Within GGA-PBEsol, Ta at the Σ27(115)[1-10] STGB in fcc Cu (1 solute atom per 1.00 nm²) (remark: only its sign in r2SCAN was checked against measurements) is found to have a Rice-Wang change in work of separation per solute atom, solute at its most stable site on either fracture surface (negative if embrittling) of 0.32 eV.
interstitial C at the coincidence interface of Al-terminated θ-CuAl2(001) with Ta-terminated WC-type TaN(0001) (one solute atom per 1.08 nm², matched at 3:15 surface cells, rotated by 15°, TaN strained by 0.1% and -3.7%) was studied in GGA-PBEsol (remark: the same calculation in r2SCAN missed its lab check; an idealized interface, with no sites tried inside the TaN; the fracture surfaces are metastable; may depend strongly on the coverage; the conductor would break within itself first), where its effect of solute on work of separation, per solute atom, Rice-Wang (positive = cohesion-enhancing, negative = embrittling), TaN-side fracture surface carrying the solute equals -0.83 eV.
Within r²SCAN, S substituting for Ir at the coincidence interface of IrAl(110) with Ta-terminated WC-type TaN(0001) (one solute atom per 1.14 nm², matched at 9:16 surface cells, rotated by 5.9°, TaN strained by -0.4% and -4.2%) (remark: this method missed its lab check; an idealized interface, with no sites tried inside the TaN; the host has moments that may be an artifact; the conductor would break within itself first) is found to have an effect of solute on work of separation, per solute atom, Rice-Wang (positive = cohesion-enhancing, negative = embrittling), TaN-side fracture surface carrying the solute of -3.88 eV and a change in Griffith work of interfacial separation due to the solute, per unit area, solute on the TaN free surface after cleavage of -0.55 J/m^2.
Al substituting for Ta at the (11-21) twin boundary in WC-type TaN (one solute atom per 0.66 nm²) was studied in GGA-PBEsol (remark: not checked against measurements), where its ΔW_sep per solute atom (Rice-Wang), as-cleaved solute site, negative for embrittlement equals -1.90 eV.
Within r²SCAN, C54 TiSi2 with Co substituted on Ti sites at the (131) twin boundary (one impurity atom per 0.73 nm², a being the shortest cell edge and c the longest) (remark: not checked against measurements) is found to have a Rice-Wang change in work of separation per solute atom, solute at its most stable site on either fracture surface (negative if embrittling) of -0.96 eV, a Δ(2γ_int), solute at its most stable site on either fracture surface of -0.21 J/m^2 and an energy to transfer the solute from a substitutional site in bulk TiSi2 to its most stable site on either fracture surface of -1.72 eV.
Mo segregant at the Ta-terminated Rh(111)/WC-type TaN(0001) coincidence interface (solute coverage 1 atom per 1.00 nm², 16:13 coincidence cell, 13.9° rotation, TaN strained 1.5% and 1.5%) was studied in GGA-PBEsol (remark: the same calculation in r2SCAN missed its lab check; an idealized interface, with no sites tried inside the TaN; the conductor would break within itself first), where its effect of solute on work of separation, per solute atom, Rice-Wang (positive = cohesion-enhancing, negative = embrittling), TaN-side fracture surface carrying the solute equals 1.99 eV.
Bi at the [1-10] Σ19 (116) symmetric tilt grain boundary in bcc Mo (1 solute atom per 0.61 nm²) was studied in r²SCAN (remark: only its sign was checked against measurements), where its ΔW_sep per solute atom (Rice-Wang), as-cleaved solute site, negative for embrittlement equals -1.81 eV and its segregation-induced change in ideal work of fracture per unit area, solute staying at its as-cleaved site equals -0.47 J/m^2.
F in an interstitial site of the (112) symmetric tilt grain boundary about [1-10] in C11b WSi2 (1 solute atom per 0.82 nm²) was studied in RPBE (remark: not checked against measurements; on the faces it's nearly two separate defects), where its ΔW_sep per solute atom (Rice-Wang), as-cleaved solute site, negative for embrittlement equals -3.34 eV.
interstitial B at the Si-terminated CoSi2(111)/Ru(0001) coincidence interface (interfacial solute density of one atom per 0.86 nm², 7:13 surface cells in coincidence at 5.2°, ruthenium layer strained by 2% and 2%) was studied in RPBE (remark: the same calculation in r2SCAN missed its lab check; an idealized interface, with no sites tried inside the Ru; it's nearly two separate defects in one place; on the faces it's nearly two separate defects; the conductor would break within itself first), where its effect of solute on work of separation, per solute atom, Rice-Wang (positive = cohesion-enhancing, negative = embrittling), CoSi2-side fracture surface carrying the solute equals 0.64 eV.
hcp-Ru STGB (11-21)[1-100] with Ge solute (1 solute atom per 0.84 nm²) was studied in GGA-PBEsol (remark: only its sign in r2SCAN was checked against measurements), where its ΔW_sep per solute atom (Rice-Wang), as-cleaved solute site, negative for embrittlement equals -1.86 eV.
NiAl (CsCl prototype), Σ5 (210)[001] symmetric tilt GB, Cu on Al site (1 solute atom per 0.73 nm²) was studied in RPBE (remark: not checked against measurements), where its Rice-Wang change in work of separation per solute atom, solute at its most stable site on either fracture surface (negative if embrittling) equals -0.29 eV.
Within RPBE, Cu substituted at Sc sites of the Al3Sc(111)/wurtzite AlN(000-1) coincidence interface, N-terminated on the AlN side (solute coverage 1 atom per 1.16 nm², 4:13 coincidence cell, 13.9° rotation, AlN strained 3.2% and 3.2%) (remark: the same calculation in r2SCAN missed its lab check; an idealized interface, with no sites tried inside the AlN; the conductor would break within itself first; the fracture surfaces are metastable) is found to have an effect of solute on work of separation, per solute atom, Rice-Wang (positive = cohesion-enhancing, negative = embrittling), Al3Sc-side fracture surface carrying the solute of 0.06 eV.
Within GGA-PBEsol, B at the Σ5 (001) twist grain boundary in bcc W (one solute atom per 1.00 nm²) (remark: only its sign in r2SCAN was checked against measurements) is found to have a Rice-Wang change in work of separation per solute atom, solute at its most stable site on either fracture surface (negative if embrittling) of 0.43 eV.
interstitial O at the coincidence interface of tetragonal MoSi2(110) with O-terminated α-quartz SiO2(0001) (solute coverage 1 atom per 1.59 nm², 9:7 coincidence cell, 19° rotation, SiO2 strained 4.4% and 4%) was studied in RPBE (remark: the same calculation in r2SCAN missed its lab check; an idealized interface, with no sites tried inside the SiO2; the partner has distorted; the fracture surfaces are metastable; the conductor would break within itself first; the bare oxygen-rich face may have a lower form), where its effect of solute on work of separation, per solute atom, Rice-Wang (positive = cohesion-enhancing, negative = embrittling), MoSi2-side fracture surface carrying the solute equals 0.10 eV.
Zr segregated to the coincidence interface between Mo(110) and TiN(001) (solute coverage 1 atom per 0.84 nm², 12:10 coincidence cell, 26.2° rotation, TiN strained -1.9% and -4.1%) was studied in RPBE (remark: the same calculation in r2SCAN missed its lab check; an idealized interface, with no sites tried inside the TiN; the fracture surfaces are metastable), where its effect of solute on work of separation, per solute atom, Rice-Wang (positive = cohesion-enhancing, negative = embrittling), TiN-side fracture surface carrying the solute equals 3.75 eV.
Si at the coincidence interface of Cu(111) with Ta-terminated rock-salt TaN(111) (one solute atom per 0.72 nm², matched at 13:9 surface cells, rotated by 13.9°, TaN strained by -2.3% and -2.3%) was studied in GGA-PBEsol (remark: the same calculation in r2SCAN missed its lab check; an idealized interface, with no sites tried inside the TaN; the partner has distorted; the conductor would break within itself first), where its ΔW_sep per solute atom (Rice-Wang), solute on the Cu fracture surface, negative for embrittlement equals 0.16 eV.